Computed values

When Cd3ZnSSe3 in Amm2 is calculated with r2SCAN meta-GGA, the formation energy is -0.8 eV/atom.
When Rb2WClBr5 in I4mm is calculated with PET-MAD-S 1.6 (machine-learned potential), the formation energy is -1.4 eV/atom.
When a nanosheet of ordered In0.75Ga0.25Se in Pm (layer number N = 1) is calculated with rev-vdW-DF2, the formation energy is -0.4 eV/atom.
When VNi2Ge in P21/m is calculated with HSE06 hybrid DFT (remark: doubtful: it includes the strain energy of another functional's geometry), the formation energy is -0.2 eV/atom.
When Sr2Cu in Pnma is calculated with MACE-MPA-0 (machine-learned potential), the formation energy is -0.1 eV/atom.
When ordered Cu2Si0.25Ge0.75 in I4mm is calculated with r2SCAN meta-GGA, the formation energy is 0.1 eV/atom.
When ordered Pd2Al0.5Ga0.5S3 in P1 is calculated with HSE06 hybrid DFT (remark: doubtful: it includes the strain energy of another functional's geometry), the formation energy is -0.6 eV/atom.
When Nb8B3C in C2/m is calculated with MACE-MPA-0 (machine-learned potential), the formation energy is -0.4 eV/atom.
We ran HSE06 hybrid DFT on ordered Hf0.5Ti0.5WO4 in Immm (remark: doubtful: it includes the strain energy of another functional's geometry) and found that its formation energy is -2.6 eV/atom.
We ran optB88-vdW on Cu2HgSnS4 in Pmn21 and found that its formation energy is -0.4 eV/atom.
We ran r2SCAN meta-GGA on Pd3PtIn4 in Im-3m and found that its formation energy is -0.6 eV/atom.
We ran r2SCAN meta-GGA on In4Al5Ga3P6As6 in P1 and found that its formation energy is -0.5 eV/atom.
We ran r²SCAN+D3(BJ)-ATM on Ca3Ag2F8 in P2/m and found that its formation energy is -3.2 eV/atom.
When Ni2AlSi2Ge in P21 is calculated with HSE06 hybrid DFT, the formation energy is -0.4 eV/atom.
We ran DFT (PBEsol) on NaIrS2 in P-3m1 and found that its formation energy is -0.7 eV/atom.
We ran rVV10 on a sheet of InSe3 in P1 (1 layer) and found that its formation energy is -0.1 eV/atom.
We ran DFT-LDA on Y2HfZrZn12 in P-6m2 (remark: doubtful: it includes the strain energy of another functional's geometry) and found that its formation energy is -0.2 eV/atom.
We ran DFT (PBEsol) on FeW3B4 in Pc and found that its formation energy is -0.4 eV/atom.
When SnAsSe3 in R3m is calculated with HSE06+D3(BJ) (remark: doubtful: it includes the strain energy of another functional's geometry), the formation energy is -0.2 eV/atom.
We ran r²SCAN+D3(BJ) on CaLaSi2 in Cmcm and found that its formation energy is -0.7 eV/atom.
When SrCuSn2 in Cmcm is calculated with r2SCAN meta-GGA, the formation energy is -0.5 eV/atom.
We ran rev-vdW-DF2 on Mg2CoBr6 in P-31m and found that its formation energy is -1.3 eV/atom.
When AgPb2ClBr4 in C2/m is calculated with DFT (PBEsol), the formation energy is -0.9 eV/atom.
We ran r²SCAN+D3(BJ) on Sn4PtS10 in C2/m and found that its formation energy is -0.6 eV/atom.
We ran MACE-MPA-0 (machine-learned potential) on V5InB2 in Immm and found that its formation energy is -0.1 eV/atom.
We ran r²SCAN+D4+SOC on Au4Ag2Li2Cd in C2/m (remark: doubtful: it includes the strain energy of another functional's geometry) and found that its formation energy is -0.3 eV/atom.
We ran MACE-MPA-0 (machine-learned potential) on Ba2ScBiO6 in R-3 and found that its formation energy is -2.6 eV/atom.
When Zr3VNi8Ga4 in Pm-3m is calculated with DFT (PBEsol), the formation energy is -0.5 eV/atom.
When Ta2Ti3C5 in Immm is calculated with BEEF-vdW (remark: doubtful: it includes the strain energy of another functional's geometry), the formation energy is -0.8 eV/atom.
When W2Ru2Cu3Ni in Fmmm is calculated with DFT (PBEsol), the formation energy is 0.2 eV/atom.
When RbBrF6 (rubidium hexafluoridobromate(V)) in R-3m is calculated with DFT-LDA (remark: doubtful: it includes the strain energy of another functional's geometry), the formation energy is -1.8 eV/atom.
We ran MACE-MPA-0+D3(BJ) (machine-learned potential) on Cs2KMoBr3Cl3 in Fmm2 and found that its formation energy is -1.7 eV/atom.